{"compound": "orthorhombic VO (vanadium(II) oxide)", "space_group": "Pmmn", "method": "r²SCAN", "modulus of elasticity in shear [GPa]": 99, "Young modulus [GPa]": 252}
{"compound": "Al3Sn2F17", "space_group": "C2/m", "method": "r²SCAN", "modulus of elasticity in shear [GPa]": 67, "Young modulus [GPa]": 166}
{"compound": "Co3Cu5", "space_group": "R-3m", "method": "r²SCAN", "modulus of elasticity in shear [GPa]": 69, "Young modulus [GPa]": 184}
{"compound": "Ni9O10", "space_group": "P-1", "method": "r2SCAN+U", "modulus of elasticity in shear [GPa]": 98, "Young modulus [GPa]": 250}
{"compound": "tetragonal NaBa2BiO", "space_group": "P4/mmm", "method": "r2SCAN+rVV10", "modulus of elasticity in shear [GPa]": 29, "Young modulus [GPa]": 72}
{"compound": "rhombohedral CaSn2", "space_group": "R-3m", "method": "r²SCAN", "modulus of elasticity in shear [GPa]": 29, "Young modulus [GPa]": 70}
{"compound": "monoclinic AlCr4SiS8", "space_group": "P2_1", "method": "r2SCAN+U", "modulus of elasticity in shear [GPa]": 28, "Young modulus [GPa]": 72}
{"compound": "tetragonal CsSi (cesium monosilicide)", "space_group": "I4_1/acd", "method": "r²SCAN", "modulus of elasticity in shear [GPa]": 8, "Young modulus [GPa]": 22}
{"compound": "rhombohedral Fe3VO7", "space_group": "R3", "method": "r2SCAN+U", "modulus of elasticity in shear [GPa]": 28, "Young modulus [GPa]": 76}
{"compound": "orthorhombic Fe3SiC", "space_group": "Cmcm", "method": "PBEsol", "modulus of elasticity in shear [GPa]": 111, "Young modulus [GPa]": 290}
{"compound": "V8Mn12C5", "space_group": "Pmmm", "method": "r²SCAN", "modulus of elasticity in shear [GPa]": 77, "Young modulus [GPa]": 191}
{"compound": "rhombohedral MnSO3 (manganese(II) sulfite)", "space_group": "R-3", "method": "r2SCAN+U", "modulus of elasticity in shear [GPa]": 27, "Young modulus [GPa]": 72}
{"compound": "orthorhombic Ca3MnN3", "space_group": "Cmcm", "method": "r²SCAN", "modulus of elasticity in shear [GPa]": 56, "Young modulus [GPa]": 141}
{"compound": "Ti2Mn3Si", "space_group": "P63/mmc", "method": "r²SCAN", "modulus of elasticity in shear [GPa]": 105, "Young modulus [GPa]": 237}
{"compound": "monoclinic GeSiON2", "space_group": "Cm", "method": "r²SCAN", "modulus of elasticity in shear [GPa]": 83, "Young modulus [GPa]": 202}
{"compound": "Ba(O2)3", "space_group": "C2/c", "method": "r²SCAN", "modulus of elasticity in shear [GPa]": 9, "Young modulus [GPa]": 25}
{"compound": "Sr2ScO3", "space_group": "I4mm", "method": "r²SCAN", "modulus of elasticity in shear [GPa]": 47, "Young modulus [GPa]": 120}
{"compound": "monoclinic LiMnF4", "space_group": "C2/m", "method": "r2SCAN+U", "modulus of elasticity in shear [GPa]": 34, "Young modulus [GPa]": 88}
{"compound": "tetradymite-type Bi2Te2Se", "method": "r2SCAN+rVV10", "modulus of elasticity in shear [GPa]": 18, "Young modulus [GPa]": 46}
{"compound": "tetragonal BaSi2As2", "space_group": "P4_2mc", "method": "r²SCAN", "modulus of elasticity in shear [GPa]": 38, "Young modulus [GPa]": 92}
{"compound": "BiZn2Mn2GaTe4", "space_group": "Imm2", "method": "r2SCAN+rVV10", "modulus of elasticity in shear [GPa]": 18, "Young modulus [GPa]": 49}
{"compound": "rhombohedral LiMoAsS", "space_group": "R3m", "method": "r2SCAN+rVV10", "modulus of elasticity in shear [GPa]": 55, "Young modulus [GPa]": 135}
{"compound": "tetragonal Mg5Fe3H20", "space_group": "I-4", "method": "PBEsol", "modulus of elasticity in shear [GPa]": 44, "Young modulus [GPa]": 108}
{"compound": "triclinic HI2O5F", "space_group": "P1", "method": "r2SCAN+rVV10", "modulus of elasticity in shear [GPa]": 13, "Young modulus [GPa]": 32}
{"compound": "rhombohedral BaO (barium monoxide)", "space_group": "R-3", "method": "r²SCAN", "modulus of elasticity in shear [GPa]": 6, "Young modulus [GPa]": 18, "measured": "BaO (rock salt, Fm-3m): shear modulus = 35.37 GPa (298 K, adiabatic, Hill average of single-crystal constants, ultrasonic pulse)"}
{"compound": "La4Co3Ru", "space_group": "R-3m", "method": "r²SCAN", "modulus of elasticity in shear [GPa]": 13, "Young modulus [GPa]": 35}
{"compound": "orthorhombic NiBeSi", "space_group": "Pnma", "method": "r²SCAN", "modulus of elasticity in shear [GPa]": 92, "Young modulus [GPa]": 235}
{"compound": "rhombohedral ScZrS2", "space_group": "R-3m", "method": "r2SCAN+rVV10", "modulus of elasticity in shear [GPa]": 62, "Young modulus [GPa]": 160}
{"compound": "cubic TiV2Al", "space_group": "F-43m", "method": "r²SCAN", "modulus of elasticity in shear [GPa]": 49.9, "Young modulus [GPa]": 132}
{"compound": "orthorhombic Ni2Pt3", "space_group": "Immm", "method": "r²SCAN", "modulus of elasticity in shear [GPa]": 93, "Young modulus [GPa]": 246}
{"compound": "hexagonal YFe3Si2", "space_group": "P6/mmm", "method": "r²SCAN", "modulus of elasticity in shear [GPa]": 88, "Young modulus [GPa]": 218}
{"compound": "CaF2", "space_group": "C2/m", "method": "r²SCAN", "modulus of elasticity in shear [GPa]": 21, "Young modulus [GPa]": 53, "measured": "CaF2 (Fm-3m): Young's modulus = 96.5 GPa (single crystal); CaF2 (cubic, Fm-3m): shear modulus = 42 GPa (293 K, polycrystal average from single-crystal data)"}